Computed values

PET-OMat-S (machine-learned potential) predicts that W<sub>2</sub>IrCo [#47] has a bulk modulus B of 287 GPa.
PBEsol gives ScAlO3 [R3c] a frequency of the lowest Γ-point optical mode (negative values denote imaginary frequencies) of 236.0 cm⁻¹, a direction-averaged optical dielectric constant of 4.229, a κ<sub>l</sub>,avg (300 K) of 14.28 W/mK, a κ<sub>lat</sub> ⊥ c at 300 K of 14.36 W/mK, a κ<sub>ph</sub> ∥ c at 300 K of 14.11 W/mK and an average lattice thermal conductivity of the isotopically pure crystal at 300 K of 14.28 W/mK.
r2SCAN0 gives GaAsS4 [I-4] a calculated electronic band gap of 3.81 eV.
MACE-MPA-0 (machine-learned potential) gives K<sub>2</sub>PbI<sub>4</sub> [#12] (on the lattice of Rb2PbI4) a frequency of the lowest Γ-point optical mode (negative values denote imaginary frequencies) of 27.01 cm⁻¹.
r2SCAN gives Ta2VFeCo2 [C2/m] a mean interatomic distance between iron and its 12 nearest neighbouring atoms of 2.601 Å and a mean interatomic distance between cobalt and its 12 nearest neighbouring atoms of 2.603 Å.
r2SCAN gives PtTe<sub>5</sub> [#2] an electronic density of states near the Fermi level (within about 0.4 eV) of 0.361 states/eV per atom.
r2SCAN predicts that strontium digermanide [#166] has an a-axis length of 4.065 Å, a unit cell dimension c of 16.72 Å, a mass density of 4.850 g/cm³ and a mean nearest-neighbour (NN) spacing of 2.804 Å.
LDA gives LiTi<sub>2</sub>C [#160] a mean atomic volume of 14.4 Å³ per atom.